DFT results

1. cubic ScNbCr4 (space group No. 216): MACE-MPA-0 (machine-learned potential) (remark: without LO-TO splitting) highest optical phonon frequency at Γ 263 cm-1